r2SCAN+rVV10 with HSE06 band edges gives I41/amd ThCl4(001) on Pm-3m SrTiO3(100) a valence offset (film less substrate) of 0.306 eV and a conduction offset (film less substrate) of 2.05 eV.
r2SCAN+rVV10 predicts that P4₂/mnm MgF₂ (100) grown on Fm3̄m LiBr (110), fit 2 has a work of separation of 0.493 J/m², a shortest distance across of 1.85 Å and an interface dipole of 0.312 eV.
r2SCAN+rVV10 predicts that Fm3̄m SrO (100) grown on P3̄m1 MgBe₂N₂ (0001) has a work of separation of 0.780 J/m², a shortest distance across of 1.69 Å and an interface dipole of -2.52 eV.
r2SCAN+rVV10 gives I4/mmm TiAl₃ (001) grown on Cc Cu₂GeS₃ (010), fit 2 (remark: this method failed a lab check: work of separation) a work of separation of 2.31 J/m².
r2SCAN+rVV10 predicts that P4̄m2 InGaSb₂ (100) [zincblende (110)] grown on F4̄3m ScAuSn (110) has a work of separation of 1.94 J/m², a shortest distance across of 2.70 Å and an interface dipole of -0.0800 eV.
r2SCAN+rVV10 predicts that Ga₂O₃ (011̄2) (corundum structure) covered by Au (111) (remark: this method failed a lab check: a work of adhesion's change between two substrates) has a contact angle of 95.3 degrees.
r2SCAN meta-GGA gives MnNi₂ (Cmmm) (remark: the magnetic order is undecided) a net moment of 1.62 μB per atom.
r2SCAN+rVV10 gives R3̄m MgCN₂ (011̄2) grown on Pmn2₁ Cu₂MgSiSe₄ (110) a work of separation of 0.373 J/m², a shortest distance across of 2.13 Å and an interface dipole of -1.08 eV.
r2SCAN+rVV10 gives Fm3̄m Au (100) grown on R3̄m AgInO₂ (011̄2) a shortest distance across of 2.28 Å and an interface dipole of 0.248 eV.
r2SCAN+rVV10 with HSE06 band edges gives Imma Ca3GeO(121) on P213 RuSi(110) a valence offset (film less substrate) of 0.548 eV and a conduction offset (film less substrate) of 0.461 eV.
r2SCAN+rVV10 gives chalcopyrite BeSiAs₂(110) a surface energy of 1.15 J/m².
HSE06 + spin-orbit coupling gives In0.125Al0.4375Ga0.4375As0.8125P0.1875/Ge on MgS0.5625Se0.4375(110) (remark: this method failed a lab check: barrier for electrons) an electron barrier from the first layer into the second of -0.423 eV.
r2SCAN+rVV10 with HSE06 band edges predicts that the Pcca BiGaO₃ (001)/I4̄3d Bi₄Ge₃O₁₂ (100) heterojunction has a valence offset (film less substrate) of 0.435 eV and a conduction offset (film less substrate) of -1.21 eV.
r2SCAN+rVV10 with HSE06 band edges predicts that the Pm3̄m Ca₃PN (110)/Pm3̄m SrTiO₃ (110) heterojunction, fit 3 has a valence offset (film less substrate) of 3.29 eV and a conduction offset (film less substrate) of 1.57 eV.
r2SCAN+rVV10 predicts that Fm3̄m Al (111) grown on R3̄c InF₃ (0001) (remark: this method failed a lab check: work of separation) has a work of separation of 1.00 J/m².
r2SCAN+rVV10 with HSE06 band edges predicts that F-43m BeS(110) on Fd-3m C(100), fit 2 has a valence offset (film less substrate) of -1.24 eV and a conduction offset (film less substrate) of -2.47 eV.